First-principles data

At the r2SCAN meta-GGA level, La2MnCdAs2O2 (space group P-4m2) shows a distance between the nearest lanthanum and oxygen atoms of 2.40 Å, a distance between the nearest cadmium and arsenic atoms of 2.66 Å and a distance between the nearest manganese and arsenic atoms of 2.66 Å.

At the r2SCAN+U level, hexagonal Ba<sub>3</sub>Fe<sub>2</sub>O<sub>9</sub>Pt (space group No. 186) shows a valence-band separation E<sub>v1</sub> − E<sub>v2</sub> within the VBM spin channel of 0.00 eV.

According to r2SCAN+rVV10, monoclinic InSe<sub>2</sub>V (space group No. 8) has a fully spin-polarised energy range at the top of the valence band of 0.26 eV and an energy separation between the spin-up and spin-down conduction band minima of 0.31 eV.

At the r2SCAN+rVV10 level, monoclinic NpSe<sub>3</sub> (space group No. 11) shows a Np 6d partial density of states at the Fermi level per eV per Np atom of 0.014, a Np 5f partial density of states at the Fermi level per eV per Np atom of 0.37 and a Se 4p partial density of states at the Fermi level per eV per Se atom of 0.009.

At the r2SCAN meta-GGA level, monoclinic TiV<sub>2</sub>W<sub>2</sub> (space group No. 11) shows a calculated electronic band gap of 0.0 eV.

According to r2SCAN meta-GGA, monoclinic AcCsO<sub>3</sub>Pt (space group No. 12) has an electron m* (∥ b) of 0.14 m₀ and a m<sub>e</sub>* at 2° from a of 2.6 m₀.

According to r2SCAN meta-GGA, monoclinic Au<sub>8</sub>SnZn<sub>2</sub> (space group No. 12) has a bare intraband plasma frequency ħω_p of 6.31 eV, a minimum principal-axis bare plasma energy ħω_p,min of 6.03 eV, a localized surface plasmon resonance quality factor −ε<sub>1</sub>/ε<sub>2</sub> at 633 nm of 1.1, a percentage of solar radiation absorbed by an opaque slab of 26 %, a luminous transmittance of a 10 nm thick film of 30 % and a hyperbolic bandwidth of 0.00 eV.

At the r2SCAN meta-GGA level, Hf4SnSb7 (space group Pm) shows a n(Hf 5d) per atom summed over filled states of 3.2, an occupied Hf 5d band center relative to the Fermi level of -2.57 eV, a n(Sn 5s) per atom summed over filled states of 1.4, an occupied Sn 5s band center relative to the Fermi level of -7.54 eV, a n(Sn 5p) per atom summed over filled states of 2.7 and an occupied Sn 5p band center relative to the Fermi level of -3.58 eV.

At the r2SCAN meta-GGA level, orthorhombic Mg<sub>6</sub>ScZn<sub>6</sub> (space group No. 71) shows a formation energy from the elements of -0.1 eV/atom.

According to r2SCAN meta-GGA, hexagonal As<sub>2</sub>IrTh<sub>2</sub> (space group No. 194) has a L* value of 69, a CIELAB a* of 5, a b* coordinate in CIELAB colour space of 3 and a metric chroma C*<sub>ab</sub> of 6.

According to r2SCAN+U+rVV10, Cs2AgVCl6 (space group C2/m) has a distance between the nearest vanadium and chlorine atoms of 2.41 Å, a distance between the nearest silver and chlorine atoms of 2.68 Å and a distance between the nearest cesium and chlorine atoms of 3.57 Å.

At the r2SCAN + SOC level, Ca6ThTe8 (space group Fm-3m) shows a r2SCAN band gap with spin-orbit coupling of 1.54 eV.

According to r2SCAN+U, monoclinic Ca<sub>2</sub>Nb<sub>2</sub>NiO<sub>8</sub> (space group No. 15) has a mean Ca Bader volume of 11.3 Å3, a mean Ni Bader volume of 9.5 Å3, a mean Nb Bader volume of 9.6 Å3 and a mean O Bader volume of 13.2 Å3.

According to r2SCAN meta-GGA, orthorhombic La<sub>4</sub>PdSn<sub>3</sub> (space group No. 25) has an electric field gradient V<sub>zz</sub> at Pd of 8.25 ×10²¹ V/m², a η of the EFG at Pd of 0.67, a Pd quadrupolar coupling constant C<sub>Q</sub> (absolute value) of 132 MHz and a highest nuclear quadrupole resonance frequency of palladium of 36.8 MHz.

At the r2SCAN meta-GGA level, Nb7W (space group I4/mmm) shows an average Bader charge of Nb of 0.15 e and an average Bader charge of W of -1.03 e.

At the r2SCAN+rVV10 level, KSb5S8 (space group Pc) shows a CBM effective mass of 1.20 m₀.